ZnGaF5 (space group Immm) (-3% uniaxial strain along [100]) was studied in DFT-r2SCAN, where its hole effective mass m_h* harmonically averaged over directions equals 1.812 m_e and its uniaxial stress σ (positive in tension) equals -7.734 GPa.

Within rVV10, P (space group R-3m) (at 4 GPa) (remark: doubtful) is found to have a hole effective mass m_h* harmonically averaged over directions of 1.378 m_e. Measurements on P (black phosphorus, Cmce) at ambient pressure find a hole mass of 0.146 m_e (single crystal, cyclotron mass, field perpendicular to bc plane, 1.3-3.2 meV, cyclotron resonance).

Within DFT-PBEsol, NaZrPO5 (space group No. 15) (+3.6% biaxial strain in the (001) plane, other dimensions held) (remark: doubtful) is found to have a hole effective mass m_h* harmonically averaged over directions of 0.871 m_e.

KGaBr6 (space group No. 1) (on the lattice of RbGaBr6) was studied in HSEsol (remark: doubtful), where its hole effective mass m_h* harmonically averaged over directions equals 2.825 m_e.

RbKCu2C4 (space group No. 115) (at 2 GPa) was studied in rSCAN, where its hole effective mass m_h* harmonically averaged over directions equals 4.109 m_e.

C5H12N2S (space group No. 14) (at 0.5 GPa) was studied in r2SCAN+D4, where its hole effective mass m_h* harmonically averaged over directions equals 3.178 m_e.

Cs4ZnCdSb2H2 (space group No. 6) (+0.5% uniaxial strain along [001]) was studied in DFT-r2SCAN (remark: doubtful), where its hole effective mass m_h* harmonically averaged over directions equals 0.406 m_e.

Within HSE06+D3(BJ), C18H14O2Se2 (space group No. 2) (-0.75% biaxial strain in the (010) plane) (remark: doubtful) is found to have a hole effective mass m_h* harmonically averaged over directions of 1.310 m_e.

Within DFT-PBEsol, Cs3Tl2GaO6 (space group No. 12) (+1.5% biaxial strain in the (010) plane) (remark: doubtful) is found to have a hole effective mass m_h* harmonically averaged over directions of 1.798 m_e.

Within LAK, Sr4TiGeO8 (space group No. 65) (remark: doubtful) is found to have a hole effective mass m_h* harmonically averaged over directions of 1.488 m_e.

Within DFT-PBEsol, Cs2CaMn2Te4 (space group No. 12) (+0.8% biaxial strain in the (010) plane) (remark: doubtful) is found to have a hole effective mass m_h* harmonically averaged over directions of 0.535 m_e.

LuBiO3 (space group No. 161) was studied in PBEsol+D3(BJ) (remark: doubtful), where its hole effective mass m_h* harmonically averaged over directions equals 2.173 m_e.